DFT results

1. clinopyroxene magnesium metagermanate: r²SCAN, averaged at 300 K, over all directions mean hole mass 2.19 mₑ
2. (100) murdochite-type Ni6MnO8 surface: HSE06, as a correction to r²SCAN+U electron affinity by HSE06 3.02 eV, ionisation energy by HSE06 6.43 eV